First-principles data

Within TASK, 2 H at a regular Ge–Ge bond near the interface of GeO2 on Ge(001) [model 2] (0.0 Å from interface 1 on the Ge side) (remark: one site in one model; shallow levels aren't counted; the defect moves or rebonds away from this site) is found to have a stable charge state throughout the Ge band gap of 0.00 e.